[HSE06 ΔSCF on r2SCAN geometries] InGaZnO₄ (amorphous, low density, 4.75 g/cm³), In atom (with a share of the trapped electrons; neighbours O at 2.03, 2.11 and 2.18 Å; nearest metal In at 2.72 Å; 3.72 Å from the defect) at interstitial H (charge -1; as a hydroxyl; nearest metals Zn at 2.6 Å, Zn at 2.6 Å, In at 2.7 Å, Ga at 2.8 Å and Ga at 3.1 Å) (remark: not checked against measurements; a learned potential made the glass; metals trap two of the electrons, and in HSE06 such forms are almost never as stable as charge +1; without the cell's charged background, about 0.2 eV higher per unit of positive charge): In 3d core-level shift (CLS) from the mean In binding energy in the pristine film = -0.25 eV